| Formula | Space group | System | Theory | Minimum distance between the two molybdenum atoms [angstrom] |
|---|---|---|---|---|
| Nb₈MoRh₇ | Cmmm, #65 | long dopant–dopant distance | GGA-PBEsol | 4.106 |
| Ti₈MoSi₃C₃ | P1, #1 | dopants close together | r²SCAN | 3.013 |